Simulation summary

When a Te-site vacancy in orthorhombic CsTmZnTe3 (Cmcm, No. 63) (at (0, 0.38, 0.55), Wyckoff 8f) is calculated with HSE (remark: further charges may be stable; 4f levels left out), the (2+/0) transition level above the valence band is 0.77 eV and the (2+/0) transition level below the conduction band is 1.32 eV.